{"compound": "atomic H adsorbed on Ru/Si-terminated CsCl-type RuSi(110) precovered with 12.3 F per nm²", "system": "0.97 nm² cell", "method": "rev-vdW-DF2", "remark": "the surface itself rearranges; the layer rearranges into a lower form than its reference; an adsorbed state may be short-lived; the layer has a lower arrangement that the search missed; may include a further rebuilding of the surface", "d(H_ads–Ru_surf), shortest [Å]": 1.82}